Compound, Symmetry, Functional, Bulk modulus B_0 [GPa]
La2CoNiC, P4/mmm, r²SCAN, 97